Q: What does DD-PBE0 on HSE06 geometries give for Si on Al's site next to interstitial O in alpha-Al2O3 (R-3c) (charge 0, spin 1/2, about C1 symmetry, nucleus: Al with 7 O at 1.87 to 2.15 Å, 1.87 Å from the atom with the most spin) (remark: this charge is never the stable one)?
A: The aluminum-27 nuclear quadrupole coupling eQV_zz/h is 2.37 MHz and the net spin within the atom's Voronoi cell is -0.008 electrons.

Q: What does HSE06 give for B on Al's site next to Sc on Al's site in wurtzite AlN (P63mc) (charge -1, spin 1/2, about C1 symmetry, nucleus: Al with 4 N at 1.88 to 1.90 Å, 5.31 Å from the atom with the most spin) (remark: the sign means little, as η is near 1)?
A: The aluminum-27 nuclear quadrupole coupling eQV_zz/h is 2.12 MHz and the asymmetry parameter of the electric-field-gradient (EFG) tensor is 0.95.